First-principles data

[r2SCAN+rVV10] wurtzite-structured BeO(10−10)/TiN(001) interface (remark: this method failed a lab check: a work of adhesion's change between two substrates): work of separation = 0.740 J/m², work of adhesion (at most twice the metal's surface energy) = 0.743 J/m², contact angle = 126 degrees